We ran r²SCAN on tetragonal Cs8Ta6O19 (cesium hexatantalate) (I4/m) and found that its highest phonon frequency ω_max is 853 1/cm, its mean vibrational frequency is 299 1/cm, its θ_D (from mean phonon frequency) is 574 K, its widest phononic band gap is 128 1/cm, its zero-point energy is 55.6 meV atom⁻¹ and its mass-specific isochoric heat capacity at 298 K is 0.270 J/(g K).
When triclinic Zr3Y4O12 (P-1) is calculated with r²SCAN, the highest phonon frequency ω_max is 740 1/cm, the mean vibrational frequency is 343 1/cm, the θ_D (from mean phonon frequency) is 658 K, the widest phononic band gap is 0 1/cm, the zero-point energy is 63.8 meV atom⁻¹ and the mass-specific isochoric heat capacity at 298 K is 0.452 J/(g K).
When orthorhombic ZnCu2GeSe2S2 (Fmm2) is calculated with r²SCAN, the highest phonon frequency ω_max is 355 1/cm, the highest long-wavelength LO phonon frequency ω_LO is 351 1/cm, the mean vibrational frequency is 181 1/cm, the θ_D (from mean phonon frequency) is 347 K, the widest phononic band gap is 17 1/cm and the zero-point energy is 33.6 meV atom⁻¹.
We ran r2SCAN+rVV10 on tetragonal Cu2AgAsTe4 (I-42m) (remark: may be too low, without LO-TO splitting) and found that its highest phonon frequency ω_max is 206 1/cm.
We ran r2SCAN+U on trigonal FeBiSbO6 (P312) (remark: may be too low, without LO-TO splitting) and found that its highest phonon frequency ω_max is 656 1/cm.
We ran r²SCAN on trigonal CdAs2O6 (cadmium metaarsenate) (P-31m) and found that its highest phonon frequency ω_max is 777 1/cm, its highest long-wavelength LO phonon frequency ω_LO is 773 1/cm, its mean vibrational frequency is 428 1/cm, its θ_D (from mean phonon frequency) is 820 K, its widest phononic band gap is 18 1/cm and its zero-point energy is 79.5 meV atom⁻¹.
We ran r²SCAN on BaGa4Sb2O12 (I4/m) and found that its highest phonon frequency ω_max is 791 1/cm, its mean vibrational frequency is 381 1/cm, its θ_D (from mean phonon frequency) is 731 K, its widest phononic band gap is 12 1/cm, its zero-point energy is 70.8 meV atom⁻¹ and its mass-specific isochoric heat capacity at 298 K is 0.412 J/(g K).
When InGa4Sb5 (R3m) is calculated with r2SCAN+rVV10 (remark: may be too low, without LO-TO splitting), the highest phonon frequency ω_max is 230 1/cm.
We ran r²SCAN on hexagonal TiS (titanium monosulfide) (P-6m2) (remark: may be too low, without LO-TO splitting) and found that its highest phonon frequency ω_max is 394 1/cm.
When α-SnS (Pnma) is calculated with r2SCAN+rVV10, the highest phonon frequency ω_max is 285 1/cm, the mean vibrational frequency is 147 1/cm, the θ_D (from mean phonon frequency) is 283 K, the widest phononic band gap is 41 1/cm, the zero-point energy is 27.4 meV atom⁻¹ and the mass-specific isochoric heat capacity at 298 K is 0.314 J/(g K). When SnS (Pnma) is measured, the Debye temperature is 270 K (orthorhombic, 80 K).
When La4Al6O15 (C2/c) is calculated with r²SCAN, the highest phonon frequency ω_max is 919 1/cm and the highest long-wavelength LO phonon frequency ω_LO is 919 1/cm.
We ran r2SCAN+rVV10 on tetragonal Ca4P2Te (I-42d) and found that its highest phonon frequency ω_max is 337 1/cm, its highest long-wavelength LO phonon frequency ω_LO is 337 1/cm, its mean vibrational frequency is 172 1/cm, its θ_D (from mean phonon frequency) is 329 K, its widest phononic band gap is 0 1/cm and its zero-point energy is 31.9 meV atom⁻¹.
When monoclinic VTiCrSe4 (Cm) is calculated with r²SCAN, the highest phonon frequency ω_max is 314 1/cm, the highest long-wavelength LO phonon frequency ω_LO is 310 1/cm, the mean vibrational frequency is 178 1/cm, the θ_D (from mean phonon frequency) is 341 K, the widest phononic band gap is 0 1/cm and the zero-point energy is 33.1 meV atom⁻¹.
When tetragonal RuCuO4 (I41/a) is calculated with r2SCAN+rVV10 (remark: has imaginary modes; may be too low, without LO-TO splitting), the highest phonon frequency ω_max is 829 1/cm.
We ran r2SCAN+rVV10 on tetragonal CdCu2GeTe4 (I-42m) (remark: may be too low, without LO-TO splitting) and found that its highest phonon frequency ω_max is 232 1/cm.
We ran r²SCAN on Hf3ZrO8 (P-1) and found that its highest phonon frequency ω_max is 803 1/cm, its highest long-wavelength LO phonon frequency ω_LO is 803 1/cm, its mean vibrational frequency is 370 1/cm, its θ_D (from mean phonon frequency) is 710 K, its widest phononic band gap is 0 1/cm and its zero-point energy is 68.9 meV atom⁻¹.
When orthorhombic Pb2Cu3O14N2Se2 (Cmc21) is calculated with r2SCAN+rVV10, the highest phonon frequency ω_max is 1409 1/cm, the highest long-wavelength LO phonon frequency ω_LO is 1405 1/cm, the mean vibrational frequency is 409 1/cm, the θ_D (from mean phonon frequency) is 785 K, the widest phononic band gap is 270 1/cm and the zero-point energy is 76.1 meV atom⁻¹.
We ran r²SCAN on orthorhombic Rb2MoO6Se (Pnma) and found that its highest phonon frequency ω_max is 949 1/cm, its mean vibrational frequency is 321 1/cm, its θ_D (from mean phonon frequency) is 616 K, its widest phononic band gap is 150 1/cm, its zero-point energy is 59.7 meV atom⁻¹ and its mass-specific isochoric heat capacity at 298 K is 0.444 J/(g K).
When BaCu2Si2O7 (Pnma) is calculated with r²SCAN, the highest phonon frequency ω_max is 1018 1/cm, the highest long-wavelength LO phonon frequency ω_LO is 1018 1/cm, the mean vibrational frequency is 426 1/cm, the θ_D (from mean phonon frequency) is 818 K, the widest phononic band gap is 137 1/cm and the zero-point energy is 79.3 meV atom⁻¹.
When monoclinic PdAg3F6 (P21/c) is calculated with r²SCAN, the highest phonon frequency ω_max is 518 1/cm, the highest long-wavelength LO phonon frequency ω_LO is 518 1/cm, the mean vibrational frequency is 188 1/cm, the θ_D (from mean phonon frequency) is 361 K, the widest phononic band gap is 59 1/cm and the zero-point energy is 35.0 meV atom⁻¹.
When rhombohedral Al2C3N6 (R-3c) is calculated with r²SCAN, the highest phonon frequency ω_max is 2316 1/cm, the mean vibrational frequency is 664 1/cm, the θ_D (from mean phonon frequency) is 1273 K, the widest phononic band gap is 681 1/cm, the zero-point energy is 123.5 meV atom⁻¹ and the mass-specific isochoric heat capacity at 298 K is 0.925 J/(g K).
We ran r2SCAN+rVV10 on tetragonal CdHgSe2 (P-4m2) (remark: may be too low, without LO-TO splitting) and found that its highest phonon frequency ω_max is 195 1/cm.
We ran r²SCAN on In2WO6 (P42/mnm) and found that its highest phonon frequency ω_max is 847 1/cm, its mean vibrational frequency is 353 1/cm, its θ_D (from mean phonon frequency) is 678 K, its widest phononic band gap is 60 1/cm, its zero-point energy is 65.7 meV atom⁻¹ and its mass-specific isochoric heat capacity at 298 K is 0.338 J/(g K).
We ran r²SCAN on BaAlF5 (P212121) and found that its highest phonon frequency ω_max is 734 1/cm, its highest long-wavelength LO phonon frequency ω_LO is 734 1/cm, its mean vibrational frequency is 303 1/cm, its θ_D (from mean phonon frequency) is 582 K, its widest phononic band gap is 43 1/cm and its zero-point energy is 56.4 meV atom⁻¹.
When ZnPt(CN)4 (P42/mcm) is calculated with r²SCAN, the highest phonon frequency ω_max is 2294 1/cm, the mean vibrational frequency is 557 1/cm, the θ_D (from mean phonon frequency) is 1068 K, the widest phononic band gap is 1627 1/cm, the zero-point energy is 103.6 meV atom⁻¹ and the mass-specific isochoric heat capacity at 298 K is 0.484 J/(g K).
We ran r2SCAN+U on MnVF5·2H2O (Imma) and found that its highest phonon frequency ω_max is 3690 1/cm, its highest long-wavelength LO phonon frequency ω_LO is 3690 1/cm, its mean vibrational frequency is 723 1/cm, its θ_D (from mean phonon frequency) is 1386 K, its widest phononic band gap is 1892 1/cm and its zero-point energy is 134.4 meV atom⁻¹.
We ran r²SCAN on rhombohedral Ba7ScB6O18 (R-3) (remark: may be too low, without LO-TO splitting) and found that its highest phonon frequency ω_max is 1250 1/cm.
When D03 Mg3La is calculated with r²SCAN, the highest phonon frequency ω_max is 230 1/cm, the mean vibrational frequency is 160 1/cm, the θ_D (from mean phonon frequency) is 307 K, the widest phononic band gap is 49 1/cm, the zero-point energy is 29.8 meV atom⁻¹ and the mass-specific isochoric heat capacity at 298 K is 0.446 J/(g K).
We ran r²SCAN on tetragonal CaBaGe (P4/nmm) (remark: may be too low, without LO-TO splitting) and found that its highest phonon frequency ω_max is 234 1/cm.
We ran r²SCAN on rhombohedral Ni2LaSi (R-3m) and found that its highest phonon frequency ω_max is 382 1/cm, its mean vibrational frequency is 182 1/cm, its θ_D (from mean phonon frequency) is 350 K, its widest phononic band gap is 105 1/cm, its zero-point energy is 33.9 meV atom⁻¹ and its mass-specific isochoric heat capacity at 298 K is 0.324 J/(g K).
We ran r²SCAN on 2H-gallium arsenide and found that its highest phonon frequency ω_max is 287 1/cm, its highest long-wavelength LO phonon frequency ω_LO is 287 1/cm, its mean vibrational frequency is 181 1/cm, its θ_D (from mean phonon frequency) is 348 K, its widest phononic band gap is 0 1/cm and its zero-point energy is 33.7 meV atom⁻¹. As measured, GaAs (F-43m) has a Debye temperature of 344 K (0 K). As measured, GaAs (phase not stated) has a zone-centre LO phonon of 36 meV (single crystal, 4.2 K, p-type, from replica spacing of 1.441 eV band, photoluminescence phonon replicas).
We ran r²SCAN on B2 TlSm and found that its highest phonon frequency ω_max is 136 1/cm, its mean vibrational frequency is 74 1/cm, its θ_D (from mean phonon frequency) is 141 K, its widest phononic band gap is 0 1/cm, its zero-point energy is 13.7 meV atom⁻¹ and its mass-specific isochoric heat capacity at 298 K is 0.139 J/(g K).